Simulation summary

Within RPBE, MnFePd3Ni3 [Amm2, orthorhombic] (+3% biaxial strain in (001), no Poisson relaxation) is found to have a net magnetic moment μ of 1.24 μ_B/atom.

A freestanding sheet of Mn2SbPSe6 was studied in DFT-HSE06, where its net magnetic moment μ equals 0.80 μ_B/atom.